Simulation summary

Task: estimate the HSE12s result for IrRh₃ [Pm3̄m].
Answer: computed band gap Eg 0.00 eV

Task: estimate the GGA-PBEsol result for the N₂PU₂(112̄0) surface [P3̄m1] (7.5 Å film).
Answer: E_vac − EF 2.97 eV

Q: What does HSE12 give for O₈Sn₃Zr [I4̄2m]?
A: The computed band gap Eg is 4.06 eV.

Q: What does GGA-PBEsol give for Bi substituting for S (next to 3 Mo) in WMoS2Te2 [R3m] (1 in 8) (remark: doubtful: the moment doesn't fit the electron count, so bands are partly filled on this k-mesh)?
A: The total spin moment ms of the cell is 0.551 μ_B and the largest atomic spin magnetic moment is 0.122 μ_B.